Simulation summary

CsAlS2 (R-3m) by HSE06 hybrid DFT -> calculated electronic band gap 2.94 eV
Ga2PAs (Cm), under biaxial strain of +1% in the (010) plane by r2SCAN meta-GGA -> unit-cell parameter a 13.16 angstrom, unit-cell parameter b 3.911 angstrom, length of lattice vector c 6.875 angstrom, density 4.677 g cm⁻³, mean nearest-neighbour (NN) spacing 2.397 angstrom, shortest bond length from As to its first coordination sphere 2.441 angstrom
HgCdSeTe (P3m1), uniaxial strain ∥ [1-100]: -1.2% by Stillinger-Weber (force field) -> E(ε) − E(0) 0.755 meV/atom, uniaxial stress (tension positive) -0.648 GPa
YSc2Al2N5 (C2/m), under biaxial strain of +1% in the (001) plane by DFT (PBEsol) -> mean atomic volume 10.9 Å³/atom
Ti3S (P6_322) by DFT (PBEsol) (remark: without LO-TO splitting) -> maximum zone-center phonon frequency (no LO-TO splitting) 513 1/cm
KAu2AsO4 (I222) by r2SCAN meta-GGA -> S-wave velocity of the polycrystalline material 0.984 km/s, Debye characteristic temperature from elastic data 128.6 K
Hg3Zn2STe4 (R3m) by PET-OMAD-S (machine-learned potential) -> formation energy from the elements -0.22 eV atom⁻¹
YZn2Ga6 (P6/mmm) by PET-OMat-S (machine-learned potential) -> bulk modulus 53 GPa
RuAs4 (C2221) by HSE12s+SOC -> mean atomic volume 18.5 Å³/atom
BaNiF6 (R-3m), +4.5% biaxial strain in the (0001) plane by DFT (PBEsol) -> calculated electronic band gap 1.46 eV
Ga (R-3m), -2.25% biaxial strain in the (0001) plane by HSE06 hybrid DFT -> calculated electronic band gap 0.00 eV [experiment: unstrained Ga (phase not stated): band gap = 0 eV (a metal, no gap)]
MgPtNiIn (F-43m) by DFT (PBEsol) (remark: without LO-TO splitting) -> maximum zone-center phonon frequency (no LO-TO splitting) 274 1/cm
TiZrVTe6 (Cm) by HSE06 hybrid DFT -> DOS near E_F (about ±0.2 eV) 0.187 states/eV per atom, spin polarization near the Fermi level 10.84 %, largest single-site spin moment (m_max) 1.976 μB
NiAgAl2 (Imm2) by PBEsol+DMFT -> highest long-lived on-site d-electron moment in the paramagnetic (PM) phase 0.061 μB, maximum equal-time d-shell moment 0.948 μB, QP mass enhancement 1.157
Cu2CdHfSe2Te2 (Fmm2) by DFT (PBEsol) -> formation energy from the elements -0.40 eV atom⁻¹
CoRu6 (R-3m) by r2SCAN meta-GGA (remark: doubtful: it includes the strain energy of another functional's geometry) -> formation energy from the elements 0.17 eV atom⁻¹